Relaxed structures from a DFT study of SiH3Cl adsorbed on Si-terminated TaSi2(10-12) precovered with 6.5 I per nm²

They can include metastable forms and reference structures, such as a clean host or a free molecule. Learned potentials proposed many of the starting structures, and made any amorphous part.

A slab (ClH3I10Si61Ta27), relaxed in rev-vdW-DF2 with the first 45 atoms held:
102
Lattice="14.3049 0 0 -4.6427 10.6756 0 0 0 27.5" pbc="T T F"
Si 10.787 1.638 6
Si 6.519 2.264 6.038
Si -0.298 5.197 6
Si 9.74 5.822 6.038
Si 2.923 8.755 6
Si -1.344 9.381 6.038
Si 13.721 0.529 6.488
Si 2.636 4.087 6.488
Si 5.857 7.646 6.488
Ta 8.317 0.564 6.88
Si 4.068 1.101 6.86
Ta 11.538 4.123 6.88
Si 7.289 4.66 6.86
Ta 0.454 7.681 6.88
Si 10.509 8.218 6.86
Ta 0.257 3.004 7.31
Ta 3.478 6.563 7.31
Ta 6.698 10.121 7.31
Ta 1.67 0.107 7.74
Ta 4.891 3.665 7.74
Ta 8.112 7.224 7.74
Si 9.069 3.049 7.759
Si -2.015 6.607 7.759
Si 1.205 10.166 7.759
Si 12.182 1.921 8.132
Si 1.098 5.48 8.132
Si 4.319 9.038 8.132
Si 6.761 2.045 8.581
Si 2.493 2.671 8.62
Si 9.981 5.604 8.581
Si 5.714 6.229 8.62
Si -1.103 9.162 8.581
Si 8.935 9.788 8.62
Si 9.695 0.936 9.069
Si -1.389 4.494 9.069
Si 1.831 8.053 9.069
Si 0.042 1.508 9.442
Si 3.263 5.067 9.442
Si 6.483 8.625 9.442
Ta 4.291 0.971 9.461
Ta 7.512 4.53 9.461
Ta 10.733 8.088 9.461
Ta 10.536 3.411 9.891
Ta -0.548 6.97 9.891
Ta 2.672 10.528 9.891
Ta 11.955 0.528 10.276
Si 5.057 3.467 10.298
Ta 0.858 4.087 10.275
Si 8.263 6.998 10.322
Ta 4.095 7.644 10.297
Si -2.811 10.556 10.318
Si 8.196 2.318 10.684
Si 11.396 5.877 10.692
Si 0.319 9.423 10.685
Si 12.764 3.093 11.142
Si 1.707 6.613 11.144
Si 4.92 10.199 11.138
Si 2.571 2.4 11.171
Si 9.087 9.547 11.224
Si 5.892 6.04 11.293
Si 5.742 1.282 11.68
Si 8.899 4.903 11.72
Si -2.197 8.437 11.759
Ta 0.219 1.411 11.98
Ta 6.704 8.533 11.997
Ta 3.487 4.957 12.085
Si 10.394 1.886 12.206
Si -0.661 5.428 12.19
Si 2.541 9.003 12.165
Ta 3.316 0.197 12.441
Ta 6.527 3.781 12.37
Ta 9.735 7.349 12.407
Ta 7.956 0.838 12.811
Ta 11.151 4.391 12.815
Ta 0.089 7.943 12.812
Si 12.219 0.398 12.895
Si 4.15 2.585 12.92
Si 1.126 3.921 12.928
Si 4.375 7.604 12.945
Si -3.702 9.914 13.093
Si 7.404 6.299 13.294
Si 8.778 3.178 13.527
Si -2.251 6.675 13.508
Si 0.975 10.251 13.523
Si -1.127 2.964 13.731
Si 5.362 10.157 13.747
Si 2.19 6.691 13.764
I 4.879 4.195 14.723
I 9.609 8.687 15.066
I 2.826 0.846 15.235
I 6.856 0.53 15.528
I 10.1 4.029 15.529
I -0.95 7.546 15.525
I 7.035 6.47 15.887
I -0.633 2.617 16.206
I 5.904 10.209 16.233
I 2.673 6.663 16.296
H 2.63 3.434 17.534
Cl 5.431 3.273 18.298
Si 3.418 2.913 18.679
H 3.238 1.445 18.832
H 3.065 3.622 19.937

A slab (ClH3I10Si61Ta27), relaxed in rev-vdW-DF2 with the first 45 atoms held:
102
Lattice="14.3049 0 0 -4.6427 10.6756 0 0 0 27.5" pbc="T T F"
Si 10.787 1.638 6
Si 6.519 2.264 6.038
Si -0.298 5.197 6
Si 9.74 5.822 6.038
Si 2.923 8.755 6
Si -1.344 9.381 6.038
Si 13.721 0.529 6.488
Si 2.636 4.087 6.488
Si 5.857 7.646 6.488
Ta 8.317 0.564 6.88
Si 4.068 1.101 6.86
Ta 11.538 4.123 6.88
Si 7.289 4.66 6.86
Ta 0.454 7.681 6.88
Si 10.509 8.218 6.86
Ta 0.257 3.004 7.31
Ta 3.478 6.563 7.31
Ta 6.698 10.121 7.31
Ta 1.67 0.107 7.74
Ta 4.891 3.665 7.74
Ta 8.112 7.224 7.74
Si 9.069 3.049 7.759
Si -2.015 6.607 7.759
Si 1.205 10.166 7.759
Si 12.182 1.921 8.132
Si 1.098 5.48 8.132
Si 4.319 9.038 8.132
Si 6.761 2.045 8.581
Si 2.493 2.671 8.62
Si 9.981 5.604 8.581
Si 5.714 6.229 8.62
Si -1.103 9.162 8.581
Si 8.935 9.788 8.62
Si 9.695 0.936 9.069
Si -1.389 4.494 9.069
Si 1.831 8.053 9.069
Si 0.042 1.508 9.442
Si 3.263 5.067 9.442
Si 6.483 8.625 9.442
Ta 4.291 0.971 9.461
Ta 7.512 4.53 9.461
Ta 10.733 8.088 9.461
Ta 10.536 3.411 9.891
Ta -0.548 6.97 9.891
Ta 2.672 10.528 9.891
Ta 11.955 0.528 10.276
Si 5.057 3.467 10.298
Ta 0.858 4.087 10.275
Si 8.263 6.998 10.322
Ta 4.095 7.644 10.297
Si -2.811 10.556 10.318
Si 8.196 2.318 10.684
Si 11.396 5.877 10.692
Si 0.319 9.423 10.685
Si 12.764 3.093 11.142
Si 1.707 6.613 11.144
Si 4.92 10.199 11.138
Si 2.571 2.4 11.171
Si 9.087 9.547 11.224
Si 5.892 6.04 11.293
Si 5.742 1.283 11.68
Si 8.899 4.903 11.721
Si -2.197 8.437 11.759
Ta 0.219 1.411 11.98
Ta 6.704 8.533 11.997
Ta 3.487 4.957 12.085
Si 10.394 1.886 12.206
Si -0.661 5.428 12.19
Si 2.541 9.003 12.165
Ta 3.316 0.197 12.441
Ta 6.527 3.781 12.37
Ta 9.735 7.349 12.406
Ta 7.956 0.838 12.811
Ta 11.151 4.391 12.815
Ta 0.089 7.943 12.812
Si 12.219 0.399 12.895
Si 4.15 2.585 12.92
Si 1.126 3.921 12.928
Si 4.375 7.604 12.945
Si -3.702 9.914 13.092
Si 7.404 6.299 13.293
Si 8.778 3.178 13.527
Si -2.251 6.675 13.508
Si 0.975 10.251 13.523
Si -1.126 2.964 13.731
Si 5.362 10.158 13.747
Si 2.19 6.69 13.765
I 4.88 4.195 14.724
I 9.609 8.686 15.066
I 2.826 0.846 15.234
I 6.856 0.529 15.528
I 10.1 4.028 15.529
I -0.95 7.546 15.525
I 7.035 6.47 15.887
I -0.63 2.621 16.206
I 5.905 10.21 16.233
I 2.67 6.655 16.297
H 2.663 3.419 17.557
Cl 5.471 3.269 18.299
Si 3.463 2.889 18.69
H 3.295 1.418 18.825
H 3.115 3.579 19.959

A slab (ClH3I10Si61Ta27), relaxed in rev-vdW-DF2 with the first 45 atoms held:
102
Lattice="14.3049 0 0 -4.6427 10.6756 0 0 0 27.5" pbc="T T F"
Si 10.787 1.638 6
Si 6.519 2.264 6.038
Si -0.298 5.197 6
Si 9.74 5.822 6.038
Si 2.923 8.755 6
Si -1.344 9.381 6.038
Si 13.721 0.529 6.488
Si 2.636 4.087 6.488
Si 5.857 7.646 6.488
Ta 8.317 0.564 6.88
Si 4.068 1.101 6.86
Ta 11.538 4.123 6.88
Si 7.289 4.66 6.86
Ta 0.454 7.681 6.88
Si 10.509 8.218 6.86
Ta 0.257 3.004 7.31
Ta 3.478 6.563 7.31
Ta 6.698 10.121 7.31
Ta 1.67 0.107 7.74
Ta 4.891 3.665 7.74
Ta 8.112 7.224 7.74
Si 9.069 3.049 7.759
Si -2.015 6.607 7.759
Si 1.205 10.166 7.759
Si 12.182 1.921 8.132
Si 1.098 5.48 8.132
Si 4.319 9.038 8.132
Si 6.761 2.045 8.581
Si 2.493 2.671 8.62
Si 9.981 5.604 8.581
Si 5.714 6.229 8.62
Si -1.103 9.162 8.581
Si 8.935 9.788 8.62
Si 9.695 0.936 9.069
Si -1.389 4.494 9.069
Si 1.831 8.053 9.069
Si 0.042 1.508 9.442
Si 3.263 5.067 9.442
Si 6.483 8.625 9.442
Ta 4.291 0.971 9.461
Ta 7.512 4.53 9.461
Ta 10.733 8.088 9.461
Ta 10.536 3.411 9.891
Ta -0.548 6.97 9.891
Ta 2.672 10.528 9.891
Ta 11.955 0.539 10.327
Si 5.058 3.454 10.303
Ta 0.866 4.084 10.331
Si 8.278 7.034 10.316
Ta 4.089 7.653 10.311
Si -2.832 10.579 10.336
Si 8.184 2.291 10.692
Si 11.354 5.872 10.66
Si 0.319 9.436 10.692
Si 5.951 6.036 11.135
Si 1.732 6.679 11.124
Si 2.592 2.393 11.227
Si 4.911 10.218 11.164
Si 12.79 3.083 11.267
Si 9.129 9.566 11.273
Si 8.898 4.926 11.605
Si 5.731 1.285 11.748
Si -2.177 8.485 11.703
Ta 0.234 1.358 11.982
Si -0.814 5.439 12.008
Ta 6.699 8.557 11.996
Ta 3.598 5.038 12.069
Si 2.522 9.076 12.099
Si 10.327 1.89 12.175
Ta 6.554 3.823 12.344
Ta 3.376 0.178 12.391
Ta 9.774 7.309 12.452
Ta 0.123 7.947 12.811
Ta 7.978 0.912 12.874
Ta 11.075 4.48 12.862
Si 4.319 7.646 12.931
Si 12.175 0.293 12.958
Si 4.2 2.681 12.962
Si 1.245 4.803 12.955
Si 7.364 6.337 13.075
Si -3.718 9.879 13.3
Si -2.197 6.769 13.44
Si 8.805 3.33 13.576
Si 1.139 10.203 13.74
Si 5.172 9.891 13.799
Si 2.245 6.837 13.937
Si 12.16 2.43 14.008
H 11.958 4.177 14.439
H 9.647 7.423 14.364
I 0.535 2.833 14.532
I 5.238 5.015 14.579
Si 9.908 5.857 14.822
I 3.687 1.362 15.126
I -1.041 7.67 15.466
I 8.037 1.98 15.632
I 9.965 9.938 15.789
H 10.844 6.165 15.939
Cl 8.169 5.727 16.052
I 5.733 9.086 16.141
I 1.732 9.674 16.258
I 2.346 5.92 16.351
I 11.764 2.172 16.506

A slab (ClH3I10Si61Ta27), relaxed in rev-vdW-DF2 with the first 45 atoms held:
102
Lattice="14.3049 0 0 -4.6427 10.6756 0 0 0 27.5" pbc="T T F"
Si 10.787 1.638 6
Si 6.519 2.264 6.038
Si -0.298 5.197 6
Si 9.74 5.822 6.038
Si 2.923 8.755 6
Si -1.344 9.381 6.038
Si 13.721 0.529 6.488
Si 2.636 4.087 6.488
Si 5.857 7.646 6.488
Ta 8.317 0.564 6.88
Si 4.068 1.101 6.86
Ta 11.538 4.123 6.88
Si 7.289 4.66 6.86
Ta 0.454 7.681 6.88
Si 10.509 8.218 6.86
Ta 0.257 3.004 7.31
Ta 3.478 6.563 7.31
Ta 6.698 10.121 7.31
Ta 1.67 0.107 7.74
Ta 4.891 3.665 7.74
Ta 8.112 7.224 7.74
Si 9.069 3.049 7.759
Si -2.015 6.607 7.759
Si 1.205 10.166 7.759
Si 12.182 1.921 8.132
Si 1.098 5.48 8.132
Si 4.319 9.038 8.132
Si 6.761 2.045 8.581
Si 2.493 2.671 8.62
Si 9.981 5.604 8.581
Si 5.714 6.229 8.62
Si -1.103 9.162 8.581
Si 8.935 9.788 8.62
Si 9.695 0.936 9.069
Si -1.389 4.494 9.069
Si 1.831 8.053 9.069
Si 0.042 1.508 9.442
Si 3.263 5.067 9.442
Si 6.483 8.625 9.442
Ta 4.291 0.971 9.461
Ta 7.512 4.53 9.461
Ta 10.733 8.088 9.461
Ta 10.536 3.411 9.891
Ta -0.548 6.97 9.891
Ta 2.672 10.528 9.891
Ta 11.955 0.528 10.276
Si 5.057 3.467 10.298
Ta 0.858 4.088 10.276
Si 8.263 6.998 10.323
Ta 4.095 7.644 10.298
Si -2.812 10.555 10.317
Si 8.196 2.317 10.683
Si 11.396 5.877 10.692
Si 0.32 9.423 10.684
Si 12.764 3.093 11.142
Si 1.706 6.614 11.144
Si 4.92 10.199 11.139
Si 2.571 2.399 11.169
Si 9.086 9.547 11.224
Si 5.892 6.04 11.293
Si 5.742 1.283 11.681
Si 8.9 4.903 11.72
Si -2.197 8.437 11.758
Ta 0.22 1.412 11.98
Ta 6.704 8.533 11.998
Ta 3.486 4.957 12.085
Si 10.394 1.886 12.206
Si -0.662 5.429 12.191
Si 2.542 9.004 12.165
Ta 3.315 0.198 12.438
Ta 6.529 3.781 12.37
Ta 9.735 7.35 12.407
Ta 7.955 0.839 12.812
Ta 11.152 4.391 12.816
Ta 0.088 7.944 12.812
Si 12.22 0.4 12.895
Si 4.147 2.587 12.919
Si 1.126 3.921 12.927
Si 4.373 7.604 12.946
Si -3.702 9.914 13.092
Si 7.404 6.298 13.293
Si 8.78 3.178 13.527
Si -2.251 6.676 13.509
Si 0.974 10.252 13.524
Si -1.125 2.965 13.733
Si 5.362 10.158 13.748
Si 2.184 6.683 13.762
I 4.888 4.198 14.723
I 9.608 8.691 15.067
I 2.826 0.862 15.222
I 6.855 0.531 15.53
I 10.103 4.026 15.53
I -0.957 7.557 15.524
I 7.04 6.471 15.895
I -0.623 2.626 16.203
I 5.904 10.21 16.234
I 2.657 6.644 16.302
H 2.739 3.213 17.655
H 4.961 4.177 18.02
Si 3.887 3.32 18.592
Cl 4.678 1.421 18.869
H 3.454 3.844 19.914

A slab (ClH3I10Si61Ta27), relaxed in rev-vdW-DF2 with the first 45 atoms held:
102
Lattice="14.3049 0 0 -4.6427 10.6756 0 0 0 27.5" pbc="T T F"
Si 10.787 1.638 6
Si 6.519 2.264 6.038
Si -0.298 5.197 6
Si 9.74 5.822 6.038
Si 2.923 8.755 6
Si -1.344 9.381 6.038
Si 13.721 0.529 6.488
Si 2.636 4.087 6.488
Si 5.857 7.646 6.488
Ta 8.317 0.564 6.88
Si 4.068 1.101 6.86
Ta 11.538 4.123 6.88
Si 7.289 4.66 6.86
Ta 0.454 7.681 6.88
Si 10.509 8.218 6.86
Ta 0.257 3.004 7.31
Ta 3.478 6.563 7.31
Ta 6.698 10.121 7.31
Ta 1.67 0.107 7.74
Ta 4.891 3.665 7.74
Ta 8.112 7.224 7.74
Si 9.069 3.049 7.759
Si -2.015 6.607 7.759
Si 1.205 10.166 7.759
Si 12.182 1.921 8.132
Si 1.098 5.48 8.132
Si 4.319 9.038 8.132
Si 6.761 2.045 8.581
Si 2.493 2.671 8.62
Si 9.981 5.604 8.581
Si 5.714 6.229 8.62
Si -1.103 9.162 8.581
Si 8.935 9.788 8.62
Si 9.695 0.936 9.069
Si -1.389 4.494 9.069
Si 1.831 8.053 9.069
Si 0.042 1.508 9.442
Si 3.263 5.067 9.442
Si 6.483 8.625 9.442
Ta 4.291 0.971 9.461
Ta 7.512 4.53 9.461
Ta 10.733 8.088 9.461
Ta 10.536 3.411 9.891
Ta -0.548 6.97 9.891
Ta 2.672 10.528 9.891
Ta 11.956 0.516 10.344
Si 5.065 3.453 10.317
Ta 0.858 4.083 10.309
Si 8.258 7.027 10.33
Ta 4.078 7.641 10.268
Si -2.82 10.578 10.329
Si 8.155 2.291 10.677
Si 11.401 5.872 10.701
Si 0.317 9.463 10.696
Si 2.725 2.447 11.11
Si 12.796 3.084 11.14
Si 1.69 6.663 11.143
Si 5.861 5.979 11.176
Si 4.931 10.217 11.208
Si 9.073 9.555 11.306
Si 8.905 4.909 11.586
Si -2.152 8.49 11.688
Si 5.676 1.334 11.786
Ta 3.45 4.981 11.946
Ta 6.634 8.465 12.045
Ta 0.378 1.454 12.096
Si 10.278 1.919 12.142
Si -0.685 5.507 12.082
Si 2.476 9.021 12.179
Ta 3.299 0.254 12.4
Ta 6.588 3.8 12.411
Ta 9.779 7.275 12.454
Ta 0.11 8.009 12.815
Ta 7.929 0.904 12.856
Si 1.071 4.083 12.923
Ta 11.119 4.473 12.906
Si 4.28 7.315 12.871
Si 12.342 1.024 12.967
Si 4.152 2.807 13.077
Si 7.342 6.23 13.104
Si -3.724 9.752 13.284
Si -2.144 6.783 13.45
Si 8.853 3.276 13.585
Si 1.955 6.346 13.746
Si -1.091 3.216 13.834
Si 4.491 9.486 13.763
Si 0.951 10.36 13.766
H 9.503 7.529 14.279
I 2.116 1.73 14.587
I 7.124 9.79 14.616
H 11.171 4.606 14.752
Si 9.991 5.973 14.789
I 5.509 3.715 15.116
I -0.901 7.581 15.481
I 8.749 1.729 15.64
Cl 8.201 5.625 15.923
H 10.775 6.48 15.941
I -3.958 9.655 15.946
I 2.123 5.419 16.148
I 4.049 8.657 16.162
I 5.241 0.12 16.303
I -1.043 2.763 16.331

A slab (ClH3I10Si61Ta27), relaxed in rev-vdW-DF2 with the first 45 atoms held:
102
Lattice="14.3049 0 0 -4.6427 10.6756 0 0 0 27.5" pbc="T T F"
Si 10.787 1.638 6
Si 6.519 2.264 6.038
Si -0.298 5.197 6
Si 9.74 5.822 6.038
Si 2.923 8.755 6
Si -1.344 9.381 6.038
Si 13.721 0.529 6.488
Si 2.636 4.087 6.488
Si 5.857 7.646 6.488
Ta 8.317 0.564 6.88
Si 4.068 1.101 6.86
Ta 11.538 4.123 6.88
Si 7.289 4.66 6.86
Ta 0.454 7.681 6.88
Si 10.509 8.218 6.86
Ta 0.257 3.004 7.31
Ta 3.478 6.563 7.31
Ta 6.698 10.121 7.31
Ta 1.67 0.107 7.74
Ta 4.891 3.665 7.74
Ta 8.112 7.224 7.74
Si 9.069 3.049 7.759
Si -2.015 6.607 7.759
Si 1.205 10.166 7.759
Si 12.182 1.921 8.132
Si 1.098 5.48 8.132
Si 4.319 9.038 8.132
Si 6.761 2.045 8.581
Si 2.493 2.671 8.62
Si 9.982 5.604 8.581
Si 5.714 6.229 8.62
Si -1.103 9.162 8.581
Si 8.935 9.788 8.62
Si 9.695 0.936 9.069
Si -1.389 4.494 9.069
Si 1.831 8.053 9.069
Si 0.042 1.508 9.442
Si 3.263 5.067 9.442
Si 6.483 8.625 9.442
Ta 4.291 0.971 9.461
Ta 7.512 4.53 9.461
Ta 10.733 8.088 9.461
Ta 10.536 3.411 9.891
Ta -0.548 6.97 9.891
Ta 2.672 10.528 9.891
Ta 11.954 0.524 10.274
Si 5.061 3.457 10.31
Ta 0.864 4.088 10.279
Si 8.265 7 10.323
Ta 4.093 7.636 10.283
Si -2.8 10.568 10.324
Si 8.185 2.314 10.692
Si 11.394 5.875 10.694
Si 0.316 9.431 10.69
Si 12.769 3.091 11.142
Si 1.697 6.632 11.137
Si 4.915 10.186 11.137
Si 2.611 2.411 11.194
Si 9.093 9.55 11.231
Si 5.874 6.021 11.319
Si 5.696 1.319 11.739
Si 8.89 4.898 11.74
Si -2.197 8.453 11.768
Ta 0.233 1.419 11.979
Ta 3.472 4.95 11.995
Ta 6.706 8.527 11.992
Si 10.402 1.876 12.201
Si -0.666 5.42 12.186
Si 2.546 8.987 12.161
Ta 6.524 3.77 12.418
Ta 9.735 7.347 12.409
Ta 3.318 0.223 12.464
Ta 7.961 0.808 12.815
Ta 11.157 4.387 12.816
Ta 0.088 7.934 12.804
Si 12.234 0.397 12.889
Si 1.137 3.921 12.921
Si 4.368 7.52 12.932
Si 4.138 2.697 13.075
Si -3.695 9.925 13.109
Si 7.376 6.302 13.311
Si 8.795 3.148 13.53
Si -2.246 6.68 13.503
Si 0.982 10.228 13.524
Si -1.131 2.953 13.739
Si 2.119 6.529 13.732
Si 5.392 10.159 13.737
I 5.394 3.603 15.102
I 9.602 8.678 15.062
I 2.819 0.741 15.267
I 6.99 0.246 15.545
I 10.067 4.084 15.528
I -0.947 7.542 15.524
I 6.904 6.591 15.839
I -0.6 2.65 16.208
I 2.592 6.199 16.212
I 5.998 10.347 16.217
H 2.722 3.269 17.777
Cl 5.227 2.138 18.723
H 2.539 1.035 18.767
Si 3.169 2.377 18.878
H 2.882 2.982 20.205
